Nb (Im-3m), interstitial N next to a vacancy of Nb by RPBE (remark: not checked against measurements) => relative formation energy of N (most stable site = 0) 2.41 eV